{"compound": "H at an interstitial site in amorphous In-Ga oxide (In:Ga = 2:1 at. ratio)", "system": "180-atom supercell, sample 4", "method": "HSE06 (relaxed in HSE06) + transition-state theory with r²SCAN prefactors", "remark": "a learned potential made the glass; the activation energy is too high, to judge by measurements", "log10 of the diffusivity's Arrhenius prefactor in cm²/s (charge +1, 100 to 400 °C)": -2.4}
{"compound": "vacant O site in amorphous In–Zn oxide (In:Zn = 2:1)", "system": "168-atom supercell, sample 8", "method": "HSE06 (relaxed in HSE06) + transition-state theory with r²SCAN prefactors", "remark": "a learned potential made the glass; not checked against measurements; corrected for the glass's own relaxation", "log10 of the diffusivity's Arrhenius prefactor in cm²/s (charge +2, 100 to 400 °C)": 0.9}